Y3AuO in Cmcm, no. 63 by r2SCAN meta-GGA → formation energy -1.66 eV per atom
BiMg2SbO6 in R3, no. 146 by r2SCAN meta-GGA → formation energy -2.06 eV per atom
ZnSb2O4 in P42/mbc, (110) surface by r2SCAN+rVV10 → surface energy 0.44 J/m²
palladium hydride in R3m, no. 160 by r2SCAN meta-GGA → density 9.72 g/cm³, energy above competing phases 37 meV/atom, cohesive energy 3.29 eV/atom, states at Fermi level 0.23 per eV per atom; vs expt.: PdH (Fm-3m): cohesive energy = 3.29 eV per atom
FeIr7 in Fm-3m, no. 225 by r2SCAN meta-GGA → magnetic moment 0.00 μB per atom
Nd2Zn6Ge3 in P-62m, no. 189 by r2SCAN, quasi-harmonic to first order → mean linear thermal expansion at 300 K by r2SCAN 16.6 10⁻⁶/K, mean linear thermal expansion from 300 to 1000 K by r2SCAN 17.1 10⁻⁶/K, mean Grüneisen parameter at 300 K by r2SCAN 1.96, thermal pressure coefficient at 300 K by r2SCAN 4.19 MPa/K
rock-salt PbTe in Fm-3m by HSE06 hybrid DFT → complexity factor of the holes in HSE06 5.5, hole mass in HSE06, in the lightest direction 0.06 mₑ, hole mass in HSE06, in the heaviest direction 0.06 mₑ, least vertical distance from the holes' band to the next, near its edge, in HSE06 0.84 eV, assured complexity factor of the holes in HSE06 5.5, assured density-of-states mass of the holes in HSE06 0.19 mₑ
LaSc2CrTe6 in Cmc21, no. 36 by HSE06 hybrid DFT → largest atomic moment 3.34 μB, magnetisation 0.11 T, lead of parallel spins over the best other order 0.0 meV per magnetic atom
MnFeTi2O6 in R3, (11-26) surface by r2SCAN meta-GGA (remark: may be polar) → surface energy 1.31 J/m²
Li2MgBi in Fm-3m, no. 225 by r2SCAN+rVV10 → plasma frequency along a 6.02 eV, plasma frequency along b 6.02 eV, plasma frequency along c 6.02 eV, highest plasma frequency of any direction 6.02 eV
Tl2InSbSe4 (01-18) in R-3m, no. 166 by r2SCAN meta-GGA → ionization energy 4.57 eV
NiPdO3 in R-3, no. 148, gap: own, wavelength: 496, thickness: 200 by r2SCAN+U with independent particles and r2SCAN+U's gap → spread of the onset of absorption between polarisations 0.00 eV, absorption coefficient at 496 nm 42.15 per μm, limiting solar efficiency of a film 200 nm thick 23.0 %, electronic permittivity by independent particles 10.56
SrTa2N4 in P21, no. 4 by HSE06 hybrid DFT → computed band gap 3.76 eV
Ti3SnO8 in P-4m2, temperature: 300 by Boltzmann equation in r2SCAN+U → mean lattice thermal conductivity at 300 K by the Boltzmann equation in r2SCAN+U 9.11 W/(m K), lattice thermal conductivity in r2SCAN+U at 300 K in the worst direction 5.10 W/(m K), ratio of the lattice thermal conductivity in r2SCAN+U at 300 K in the best direction to that in the worst 2.2, mean width of the phonons, as a share of their frequency, in r2SCAN+U at 300 K 3.0 %, share of the lattice thermal conductivity that is tunnelling between modes at 300 K by the Boltzmann equation in r2SCAN+U 6.87 %
Ti2O2Te in I4/mmm, no. 139 by r2SCAN+U with the gap of HSE06, with independent particles → film's extinction coefficient k at 365 nm 1.55, film's refractive index n at 365 nm 3.54
AgAuSb2Te2 in Cc, no. 9 by r2SCAN+rVV10 → volume 27.7 Å³ per atom
Zn4PdO5 in P42/mmc, no. 131 by r2SCAN meta-GGA → bulk modulus 156 GPa
Ti2VB3 in Cmcm, no. 63 by r2SCAN meta-GGA → resistivity at 300 K of a square wire 8 nm wide in r2SCAN 14.0 μΩ cm
TaWNi2B2 in Pmn21, no. 31 by r2SCAN meta-GGA → formation energy -0.53 eV per atom
Hf3Ti2NbN6 in C2/m, no. 12 by DFT (PBEsol) → logarithmic mean energy of the phonons that couple 24.8 meV, London penetration depth without defects 43 nm, coherence length without defects 35 nm, spread of the superconducting gap over the Fermi surface 39 %, product of λ and the phonons' mean square energy 1108 meV²
1T-platinum disulfide in P-3m1, no. 164, carriers: electrons by PBEsol, with the gap widened to HSE06's → electronic permittivity with the gap widened to HSE06's 17.4, static permittivity with the gap widened to HSE06's 18.9
Lu5Zr2TiN8 in C2/m, no. 12, wavelength: 555, thickness: 200 by PBEsol, from the optical spectrum → plasma energy of the free electrons 5.41 eV
SrPt2AuB in P4mm, no. 99 by r2SCAN meta-GGA → formation energy -0.63 eV per atom
LiAlTiO4 in P4322, no. 95 by r2SCANh → computed least direct gap 4.45 eV, density 3.58 g/cm³, energy above competing phases 34 meV/atom